DFT results

formula  space group  system  theory  remark  result
monoclinic HfO2  P21/c  Ni on Hf's site, net spin 2 μB at charge +2 and 1 μB at charge +1  HSE  the same atoms are lower as another defect; the carrier changes its orbital on the way; a real capture probably passes through an excited state; the host also self-traps holes; such barriers missed their lab check, and real ones can be far lower  classical hole capture barrier at charge +1 from the configuration coordinate diagram 0.13 eV
monoclinic Ga₂O₃  -  point defect v_O, O site, CN = 3 (Ga), d_avg = 1.87 Å, M = 1 μB (q = +1), 0 μB (q = 0), metastable at q = +1  HSE  one charge is never the lowest (negative U); the host also self-traps holes; such barriers missed their lab check, and real ones can be far lower  classical hole capture barrier at charge 0 from the configuration coordinate diagram 0.16 eV; Marcus-theory energy barrier to hole capture, initial charge 0 0.09 eV
zinc-blende SiGe  -  point defect W_Si, chemically ordered alloy, total spin moment of 2 μ_B in the 0 charge state and 1 μ_B in the -1 charge state  r²SCAN  the same atoms are lower as another defect; the spin is unsure; one charge would lose its carrier to a band; such barriers missed their lab check, and real ones can be far lower  classical electron trapping barrier from configuration-coordinate potential energy curves, defect charge 0 before capture 0.07 eV; Marcus-theory energy barrier to electron capture, initial charge 0 0.07 eV
monoclinic ZrO₂  -  point defect Os_Zr, net magnetization 2 μB (q = 0), 1 μB (q = -1)  r²SCAN  the host also self-traps holes; from an extrapolated curve; such barriers missed their lab check, and real ones can be far lower  classical hole capture barrier at charge -1 from the configuration coordinate diagram 1.83 eV